Computed values

Compound & Case & Theory & Remark & Work function with the adsorbate present [eV] \\
\hline
uncovered (111) face of rhodium & adsorbed product of the step AlCl3 → AlCl2* + Cl*, adsorption density 1.01 nm⁻² & r²SCAN on r²SCAN+rVV10 geometries & the product may have lower forms & 5.58 \\
uncovered (0001) face of ruthenium & intact adsorbed AlMe2(OiPr), adsorption density 0.99 nm⁻² & r²SCAN on r²SCAN+rVV10 geometries & at best metastable, as a reacted form is lower & 3.83 \\